DFT (r2SCAN) run on monoclinic ZrO2 (P21/c), Ti on Zr's site next to a vacancy of O, charge +2, on the O site with 3 Zr at 2.05 to 2.16 Å, atom: O with 1 Ti at 1.91 Å and 3 Zr at 2.17 to 2.33 Å, 1.9 Å from the defect finished: QTAIM atomic charge of O in the ground state = -1.27 e, Bader charge difference Δq of O (defective minus pristine crystal) = 0.09 e
r2SCAN on r2SCAN+rVV10 geometries run on hydroxylated α-cristobalite SiO2(101) (single silanols, 4.9 OH/nm²), surface O atom (bonded to H and Si, and to Fe of the adsorbate; level with the adsorbate-free surface's top heavy atom) beside the adsorbed product of the step O-Fe(C5H5)* + H2O → O-Fe(OH)* + CpH (earlier: FeCp2 binds at O-H and loses Cp as CpH), areal coverage of 0.61 per square nanometer (remark: the product may have lower forms; less sure, as electrons probably drifted into a level that the hole pulls down) finished: Bader charge of O with the core hole (hole charge included) = -1.03 e
r2SCAN on r2SCAN+rVV10 geometries run on Al2O3 (amorphous, 7.2 surface OH per nm²), surface O atom (bonded to 2 Al; accepting an H bond from N; 2.3 Å below the adsorbate-free surface's top heavy atom) beside reacted Zr(NEtMe)4 (turned into C12H33N4Zr (with H from the slab, on O)), areal coverage of 0.45 per square nanometer (remark: one small patch, and a learned potential made the glass; the surface is metastable, as it has a lower form; other products may be lower) finished: Q_Bader of O (ground state) = -1.62 e, Bader charge of O with the core hole (hole charge included) = -0.91 e
r2SCAN on r2SCAN+rVV10 geometries run on fluorinated monoclinic HfO2(-111) with a surface F density of 18.3 × 10¹⁴ cm⁻², O atom (bonded to H and C; donating an H bond to F) of intact adsorbed EtCOOH, areal coverage of 0.76 per square nanometer (remark: the surface is metastable, as it has a lower form; a bond of the surface opens) finished: Q_Bader of O (ground state) = -1.21 e, Bader charge of O with the core hole (hole charge included) = -0.71 e, Bader electrons gained by the adsorbate upon core-hole creation (overestimates the charge transfer) = 0.13
DFT (r2SCAN) run on HfZrO4 (Pc), Sr on Hf's site next to Y on Zr's site, polar orthorhombic phase, Hf and Zr in alternate (001) planes, charge -1 finished: atoms-in-molecules (AIM) charge of one oxygen atom 4.0 Å from the defect's center = -1.33 e, atoms-in-molecules (AIM) charge of one oxygen atom 4.2 Å from the defect's center = -1.33 e
r2SCAN on r2SCAN+rVV10 geometries run on bare hexagonal La2O3(0001) surface, surface O atom (bonded to 4 La; 0.9 Å below the adsorbate-free surface's top heavy atom) beside reacted SiMe3Cl (split into C3H9Si (on O) and Cl (on La)), areal coverage of 0.83 per square nanometer (remark: other products may be lower; a little less sure, as it converged slowly) finished: Bader charge of O with the core hole (hole charge included) = -0.84 e